* ZnO (P63mc) with Sc on 1.39% of the Zn sites (5.9×10²⁰ cm⁻³), periodic array of neutral dopants, at the undoped r2SCAN lattice, no spin-orbit coupling: LAK on r²SCAN geometries (remark: the same calculation in HSE06 missed its lab check) optical effective mass along the c axis (undoped host, rigid bands, same electron concentration) 0.389 m_e, basal-plane (⊥ c) electron conductivity mass of the pristine host under equivalent rigid-band n-type doping 0.403 m_e
* heavily Si-doped GaAlAs2 (P-4m2) with 6.25% substitution on the Ga sublattice (6.8×10²⁰ cm⁻³), non-SOC calculation, ordered alloy host at its undoped r2SCAN lattice constants, periodic neutral impurity array: r2SCAN (remark: the same calculation in HSE06 missed its lab check) optical effective mass along the c axis (undoped host, rigid bands, same electron concentration) 0.387 m_e, basal-plane (⊥ c) electron conductivity mass of the pristine host under equivalent rigid-band n-type doping 0.306 m_e
* InN:C (P6_3mc, N_C = 4.5×10²⁰ cm⁻³, substitutional on 1.39% of the In sublattice), dopants neutral and periodically arranged, cell fixed at undoped r2SCAN, Wyckoff site symmetry m, no SOC: LAK on r²SCAN geometries (remark: the same calculation in HSE06 missed its lab check) optical effective mass along the c axis (undoped host, rigid bands, same electron concentration) 0.307 m_e, basal-plane (⊥ c) electron conductivity mass of the pristine host under equivalent rigid-band n-type doping 0.334 m_e
* 2H-MoTe2 (P63/mmc) with V on 4.17% of the Mo sites (5.4×10²⁰ cm⁻³), bulk layered crystal, periodic array of neutral dopants, at the undoped r2SCAN+rVV10 lattice, no spin-orbit coupling: r²SCAN on r²SCAN+rVV10 geometries (remark: the same calculation in HSE06 missed its lab check) m_opt,c of the pristine host under rigid-band hole doping to the same carrier concentration 2.08 m_e, optical effective mass perpendicular to the c axis of the undoped host in the rigid-band approximation at the same hole concentration 1.04 m_e
* ZnO (space group P63mc) doped with 2.6×10²¹ cm⁻³ Bi (6.25% of the Zn sublattice), regularly spaced neutral dopants, constrained to the pristine r2SCAN cell, no SO coupling: r2SCAN (remark: the same calculation in HSE06 missed its lab check) optical effective mass along the c axis (undoped host, rigid bands, same electron concentration) 0.570 m_e, basal-plane (⊥ c) electron conductivity mass of the pristine host under equivalent rigid-band n-type doping 0.592 m_e
* ZnO:Ta (P6_3mc, N_Ta = 5.9×10²⁰ cm⁻³, substitutional on 1.39% of the Zn sublattice), without spin-orbit coupling, r2SCAN cell size and shape kept as before doping, periodically spaced neutral dopants, local point group 3m: LAK on r²SCAN geometries (remark: the same calculation in HSE06 missed its lab check; another form is close in energy, and other methods may prefer it) optical effective mass along the c axis (undoped host, rigid bands, same electron concentration) 0.389 m_e, basal-plane (⊥ c) electron conductivity mass of the pristine host under equivalent rigid-band n-type doping 0.403 m_e
* 2H-phase MoS2 (P63/mmc) with 3.12% Nb-for-Mo substitution (dopant concentration 5.8×10²⁰ cm⁻³), bulk layered compound, periodic impurities in the neutral charge state, lattice vectors from r2SCAN+rVV10 before doping, SOC off: LAK on r²SCAN+rVV10 geometries (remark: the same calculation in HSE06 missed its lab check) m_opt,c of the pristine host under rigid-band hole doping to the same carrier concentration 1.05 m_e, optical effective mass perpendicular to the c axis of the undoped host in the rigid-band approximation at the same hole concentration 0.759 m_e
* wz-CdSe (P6_3mc) with In substituting on 6.25% of the Cd sites, 1.1×10²¹ cm⁻³, ordered neutral dopants, r2SCAN+rVV10 lattice parameters of the pristine host, spin-orbit coupling neglected: TASK on r²SCAN geometries (remark: the same calculation in HSE06 missed its lab check) optical effective mass along the c axis (undoped host, rigid bands, same electron concentration) 0.441 m_e, basal-plane (⊥ c) electron conductivity mass of the pristine host under equivalent rigid-band n-type doping 0.492 m_e
* InAlP2 (space group P-4m2) with 12.5% of the In atoms replaced by Cd (1.4×10²¹ cm⁻³), non-SOC calculation, ordered alloy host at its undoped r2SCAN lattice constants, periodic neutral impurity array: HSE06 on r²SCAN geometries (remark: this method missed its lab check) m_opt,c of the pristine host under rigid-band hole doping to the same carrier concentration 0.690 m_e, optical effective mass perpendicular to the c axis of the undoped host in the rigid-band approximation at the same hole concentration 0.656 m_e
* heavily Si-doped InAlP2 (P-4m2) with 3.12% substitution on the Al sublattice (3.4×10²⁰ cm⁻³), non-SOC calculation, ordered alloy host at its undoped r2SCAN lattice constants, periodic neutral impurity array: TASK on r²SCAN geometries (remark: the same calculation in HSE06 missed its lab check) optical effective mass along the c axis (undoped host, rigid bands, same electron concentration) 0.390 m_e, basal-plane (⊥ c) electron conductivity mass of the pristine host under equivalent rigid-band n-type doping 0.590 m_e
* γ-InSe (R3m) with Cd on 2% of the In sites (3.4×10²⁰ cm⁻³), bulk layered crystal, periodic array of neutral dopants, site beside 3 Se and 1 In (in its layer's upper half, along z), at the undoped r2SCAN+rVV10 lattice, site symmetry 3m, no spin-orbit coupling: TASK on r²SCAN+rVV10 geometries (remark: the same calculation in HSE06 missed its lab check; another form is close in energy, and other methods may prefer it) m_opt,c of the pristine host under rigid-band hole doping to the same carrier concentration 0.238 m_e, optical effective mass perpendicular to the c axis of the undoped host in the rigid-band approximation at the same hole concentration 1.33 m_e
* I-doped InGaZnO4 (R3m, 2.78% of O sites substituted, 1.4×10²¹ cm⁻³), Ga and Zn separated into different layers, periodic neutral dopants, 1Ga+3Zn neighbor site, undoped r2SCAN lattice parameters, w/o SOC: HSE06 on r²SCAN geometries (remark: this method missed its lab check) optical effective mass along the c axis (undoped host, rigid bands, same electron concentration) 0.534 m_e, basal-plane (⊥ c) electron conductivity mass of the pristine host under equivalent rigid-band n-type doping 0.424 m_e
* GaAlAs2 (P-4m2) with Cd on 6.25% of the Al sites (6.8×10²⁰ cm⁻³), ordered alloy, periodic array of neutral dopants, at the undoped r2SCAN lattice, no spin-orbit coupling: LAK on r²SCAN geometries (remark: the same calculation in HSE06 missed its lab check) m_opt,c of the pristine host under rigid-band hole doping to the same carrier concentration 0.498 m_e, optical effective mass perpendicular to the c axis of the undoped host in the rigid-band approximation at the same hole concentration 0.499 m_e
* 2H-MoS2 (P63/mmc) with I on 6.25% of the S sites (2.3×10²¹ cm⁻³), bulk layered crystal, periodic array of neutral dopants, at the undoped r2SCAN+rVV10 lattice, no spin-orbit coupling: HSE06 on r²SCAN+rVV10 geometries (remark: this method missed its lab check) optical effective mass along the c axis (undoped host, rigid bands, same electron concentration) 1.24 m_e, basal-plane (⊥ c) electron conductivity mass of the pristine host under equivalent rigid-band n-type doping 0.636 m_e
* GaAlAs2 (P-4m2) with Cd on 12.5% of the Al sites (1.4×10²¹ cm⁻³), ordered alloy, periodic array of neutral dopants, at the undoped r2SCAN lattice, no spin-orbit coupling: TASK on r²SCAN geometries (remark: the same calculation in HSE06 missed its lab check) m_opt,c of the pristine host under rigid-band hole doping to the same carrier concentration 0.503 m_e, optical effective mass perpendicular to the c axis of the undoped host in the rigid-band approximation at the same hole concentration 0.503 m_e
* 2H-phase MoTe2 (P63/mmc) with 2% Nb-for-Mo substitution (dopant concentration 2.6×10²⁰ cm⁻³), bulk layered compound, periodic impurities in the neutral charge state, lattice vectors from r2SCAN+rVV10 before doping, SOC off: r²SCAN on r²SCAN+rVV10 geometries (remark: the same calculation in HSE06 missed its lab check) m_opt,c of the pristine host under rigid-band hole doping to the same carrier concentration 1.85 m_e, optical effective mass perpendicular to the c axis of the undoped host in the rigid-band approximation at the same hole concentration 1.14 m_e
* InN:Si (P6_3mc, N_Si = 8.9×10²⁰ cm⁻³, substitutional on 2.78% of the In sublattice), regularly spaced neutral dopants, constrained to the pristine r2SCAN cell, no SO coupling: HSE06 on r²SCAN geometries (remark: this method missed its lab check) optical effective mass along the c axis (undoped host, rigid bands, same electron concentration) 0.361 m_e, basal-plane (⊥ c) electron conductivity mass of the pristine host under equivalent rigid-band n-type doping 0.396 m_e
* wurtzite CdSe (P63mc) with Ga on 6.25% of the Cd sites (1.1×10²¹ cm⁻³), periodic array of neutral dopants, at the undoped r2SCAN+rVV10 lattice, no spin-orbit coupling: r2SCAN (remark: the same calculation in HSE06 missed its lab check) optical effective mass along the c axis (undoped host, rigid bands, same electron concentration) 0.449 m_e, basal-plane (⊥ c) electron conductivity mass of the pristine host under equivalent rigid-band n-type doping 0.481 m_e
* anatase TiO2 (I41/amd) with W on 6.25% of the Ti sites (1.8×10²¹ cm⁻³), periodic array of neutral dopants, at the undoped r2SCAN lattice, no spin-orbit coupling: r2SCAN (remark: the same calculation in HSE06 missed its lab check) optical effective mass along the c axis (undoped host, rigid bands, same electron concentration) 19.5 m_e, basal-plane (⊥ c) electron conductivity mass of the pristine host under equivalent rigid-band n-type doping 1.01 m_e
* Ta-substituted Zn2SnO4 (P4122) (6.25% Sn-site substitution, [Ta] = 7.7×10²⁰ cm⁻³), regularly spaced neutral dopants, constrained to the pristine r2SCAN cell, no SO coupling: LAK on r²SCAN geometries (remark: the same calculation in HSE06 missed its lab check) optical effective mass along the c axis (undoped host, rigid bands, same electron concentration) 0.403 m_e, basal-plane (⊥ c) electron conductivity mass of the pristine host under equivalent rigid-band n-type doping 0.398 m_e
* γ-InSe (R3m) with Cl on 6.25% of the Se sites (1.1×10²¹ cm⁻³), bulk layered crystal, periodic array of neutral dopants, site beside 3 In (in its layer's upper half, along z), at the undoped r2SCAN+rVV10 lattice, no spin-orbit coupling: r²SCAN on r²SCAN+rVV10 geometries (remark: the same calculation in HSE06 missed its lab check) optical effective mass along the c axis (undoped host, rigid bands, same electron concentration) 0.401 m_e, basal-plane (⊥ c) electron conductivity mass of the pristine host under equivalent rigid-band n-type doping 0.405 m_e